Relaxed structures from a DFT study of the reaction H2* → 2 H* on Al/Ir-terminated IrAl(110) precovered with 2.9 N(CH3)2 per nm²

They can include metastable forms and reference structures, such as a clean host or a free molecule. Learned potentials proposed many of the starting structures, and made any amorphous part.

A slab (Al32C6H18Ir32N3), relaxed in rev-vdW-DF2 with the first 32 atoms held:
91
Lattice="10.4141 0 0 -3.4714 9.8185 0 0 0 22.5" pbc="T T F"
Ir 0.868 1.227 6
Al 3.471 1.227 6
Ir 6.075 1.227 6
Al 8.678 1.227 6
Al 0 3.682 6
Ir 2.603 3.682 6
Al 5.207 3.682 6
Ir 7.81 3.682 6
Ir -0.868 6.136 6
Al 1.736 6.136 6
Ir 4.339 6.136 6
Al 6.943 6.136 6
Al -1.736 8.591 6
Ir 0.868 8.591 6
Al 3.471 8.591 6
Ir 6.075 8.591 6
Al 0 0 8.126
Ir 2.603 0 8.126
Al 5.207 0 8.126
Ir 7.81 0 8.126
Ir -0.868 2.455 8.126
Al 1.736 2.455 8.126
Ir 4.339 2.455 8.126
Al 6.943 2.455 8.126
Al -1.736 4.909 8.126
Ir 0.868 4.909 8.126
Al 3.471 4.909 8.126
Ir 6.075 4.909 8.126
Ir -2.603 7.364 8.126
Al 0 7.364 8.126
Ir 2.603 7.364 8.126
Al 5.207 7.364 8.126
Ir 0.897 1.221 10.222
Ir 6.098 1.198 10.229
Ir 2.61 3.653 10.192
Ir 7.8 3.695 10.195
Ir -0.86 6.132 10.199
Al 1.727 6.113 10.232
Ir 4.373 6.127 10.213
Ir 0.855 8.602 10.223
Ir 6.061 8.594 10.214
Al 3.48 1.216 10.283
Al 8.684 1.212 10.284
Al 0.008 3.675 10.26
Al 5.232 3.696 10.26
Al 6.949 6.144 10.267
Al -1.706 8.616 10.273
Al 3.472 8.585 10.282
Ir 4.427 2.461 12.236
Ir 2.615 7.257 12.214
Ir -2.524 7.379 12.238
Ir -0.818 2.439 12.259
Al 3.465 4.832 12.347
Ir 0.895 4.865 12.282
Ir 2.758 0.012 12.384
Al 7.025 2.482 12.355
Ir 6.23 4.921 12.356
Ir 4.395 9.681 12.37
Al 6.948 9.784 12.36
Al -1.64 4.879 12.479
Al 0.051 7.349 12.504
Al 1.708 2.452 12.731
Al 5.2 7.295 12.654
Al 1.813 9.788 12.672
N 6.568 0.046 14.205
N 2.189 1.214 14.202
N 5.641 6.093 14.181
H 4.098 2.15 14.406
H 7.536 7.068 14.398
H 2.876 7.764 14.496
H 0.232 0.464 14.631
H 6.637 2.156 14.582
H 3.708 5.278 14.619
C 3.343 1.608 15.024
C 6.793 6.499 15.005
C 1.208 0.623 15.122
C 6.838 1.192 15.082
C 4.689 5.45 15.096
C 3.144 8.673 15.072
H 7.889 1.197 15.42
H 7.313 5.625 15.438
H 3.84 0.728 15.473
H 5.076 4.479 15.455
H 4.154 8.532 15.5
H -1.906 9.473 15.515
H 3.02 2.293 15.833
H 6.457 7.163 15.827
H 2.418 8.78 15.902
H 6.178 1.156 15.971
H 1.022 1.311 15.969
H 4.503 6.1 15.972
